Ba₄Mg₃Ag (110) (No. 123), slab thickness = 5.9 Å by DFT (PBEsol) → theoretical band gap 0.00 eV
Mg2Nb2O7 (C2/m) by DFT (PBEsol) → transverse speed of sound in a polycrystal 2.923 km/s, elastic Debye temperature 411.7 K
ordered Mg₀.₅Zn₀.₅Se (No. 156), P_Se center (next to 1 Mg and 3 Zn), sublattice concentration 1/18 by r2SCAN meta-GGA (remark: doubtful) → net spin moment of the cell 0.312 μB, largest spin moment on one atom 0.056 μB
Sr₂LaSbO₆ (No. 14), neutral La_Sr center, pure-element reservoirs, 40-atom supercell by HSE06 hybrid DFT (remark: doubtful: it includes the strain energy of another functional's geometry) → defect formation energy 0.67 eV